We ran PBEsol + Landauer transport on Sc at the (10-12)[1-210] symmetric tilt grain boundary in hcp Ru (occupying Ru lattice sites, 5.84 solutes per nm²) (remark: the same calculation in r2SCAN missed its lab check on pure metals' clean boundaries; may not be converged) and found that its ΔRA relative to the clean boundary is 0.109 fΩ m², its specific resistance is 0.653 fΩ m², its mean electron reflectance is 53.1 % and its specific Landauer conductance (per unit area) is 0.8126 ×10¹⁵ S/m².